First-principles data

orthorhombic RuCo2Ni [Pmm2], substitutional Mn impurity at the Co site (next to 6 Co, 2 Ni and 4 Ru), 1/16 substitution by r2SCAN -> density of states within about 0.4 eV of the Fermi level 0.942 states/eV per atom, spin polarisation near the Fermi level -23.95 %, net spin moment of the cell 42.19 μB, largest spin moment on one atom 3.427 μB
orthorhombic WRu2Ir [Cmcm] by r2SCAN -> density of states within about 0.4 eV of the Fermi level 0.633 states/eV per atom, shear modulus (Hill average) 208.7 GPa, Young's modulus (Hill average) 522.8 GPa, Poisson's ratio (Hill average) 0.253, longitudinal speed of sound in a polycrystal 6.098 km/s, transverse speed of sound in a polycrystal 3.507 km/s
hexagonal Nb2CN [P-6m2], substitutional As impurity at the N site (site 2 of 2), 1/12 substitution by HSE06 -> density of states within about 0.4 eV of the Fermi level 0.400 states/eV per atom
tetragonal MgTi4O8 [I-4m2], neutral Ti self-interstitial, supercell size: 26 atoms by TM (remark: doubtful: the average over energy may be far from the value at the Fermi level itself, and can even change the other way) -> density of states within about 0.4 eV of the Fermi level 0.402 states/eV per atom
cubic ScHf3N4 [Pm-3m] by N12 -> density of states within about 0.4 eV of the Fermi level 0.281 states/eV per atom
triclinic HfZr2MoC4 [P-1], substitutional F impurity at the C site (next to 2 Hf, 1 Mo and 3 Zr), 1/16 substitution by HSE06 -> density of states within about 0.4 eV of the Fermi level 0.186 states/eV per atom
orthorhombic HfCoSi [Pnma] by r2SCAN+rVV10 -> density of states within about 0.4 eV of the Fermi level 0.639 states/eV per atom
tetragonal Rh2AgSe4 [I4_1/amd], neutral Ag antisite on the Rh site, supercell size: 28 atoms by r2SCAN -> density of states within about 0.4 eV of the Fermi level 0.537 states/eV per atom
rhombohedral Hf2Ti3Al2C3 [R-3m], neutral Al vacancy defect, supercell size: 40 atoms by r2SCAN+SOC -> density of states within about 0.4 eV of the Fermi level 0.375 states/eV per atom
rhombohedral Ba2Pd6BAs [R-3m], substitutional C impurity at the B site, 1/4 substitution by HSE06 -> density of states within about 0.4 eV of the Fermi level 0.392 states/eV per atom
monoclinic TaW3Mo2N6 [Cm] by HSE12s -> density of states within about 0.4 eV of the Fermi level 0.408 states/eV per atom
trigonal Y3Ag2Al [P-3m1], neutral Y antisite on the Al site, supercell size: 36 atoms by PBEsol -> density of states within about 0.4 eV of the Fermi level 0.957 states/eV per atom